According to PBE, monoclinic Ti₂AlN₃ (C2/m) has a bulk modulus of 262 GPa.
According to PW91, tetragonal RhNiAl₂ (P4/mmm) (uniaxial [001] strain of -1.2%) has a density of electronic states g(E) within roughly 0.2 eV on either side of the Fermi level of 0.450 states/eV per atom, an average v_F of 4.348 10⁵ m/s, a strain energy per atom of 0.811 meV/atom and an axial stress under uniaxial loading (tensile positive) of -1.024 GPa.
At the PBE level, silver subfluoride (Ag₂F) shows a density of electronic states g(E) within roughly 0.2 eV on either side of the Fermi level of 0.127 states/eV per atom.
At the r²SCAN+D3(BJ) level, rhombohedral PbSiAs₂ (R3m) (at p = 1.5 GPa) shows a change in cell volume of -5.673 %.
According to PET-OMAD-S (machine-learned potential), monoclinic Na₂MgGeO₄ (C2/m) (under biaxial strain of +3% in the (001) plane) has a V/N of 10.8 Å³ per atom.
According to PBE+U, rhombohedral Eu₂Co₁₅Ga₂ (R3̄m) has a formation energy per atom of 0.03 eV/atom.
According to rev-vdW-DF2, Pt3Se4Te2 (P-3m1) has a formation energy per atom of -0.35 eV/atom.
According to LDA, NbWS4 (P-6m2) (-0.5% biaxial strain in the (0001) plane) has a density of electronic states g(E) within roughly 0.2 eV on either side of the Fermi level of 0.410 states/eV per atom, a strain energy per atom of 0.874 meV/atom and an avg. in-plane stress (+ = tension) of -1.442 GPa.
At the PET-OMat-S+D3(BJ) (machine-learned potential) level, Cd2SSe (P3m1) shows a V/N of 26.9 Å³ per atom.
According to PBEsol, rhombohedral LiFe₆Ge₄ (R3̄m) (under biaxial strain of +0.75% in the (0001) plane) (remark: doubtful: the average over energy may be far from the value at the Fermi level itself, and can even change the other way) has a density of electronic states g(E) within roughly 0.4 eV on either side of the Fermi level of 0.772 states/eV per atom and a degree of spin polarisation around E_F of -49.34 %.
At the PBE+U level, monoclinic Sr₃CoRuO₆ (C2/c) shows a V/N of 13.8 Å³ per atom.
At the PBE+D3(BJ) level, monoclinic W₄Se₅Te₃ (Cm) shows a shortest bond length from W to its first coordination sphere of 2.534 Å and a maximum distance from W to its first-shell neighbors of 2.725 Å.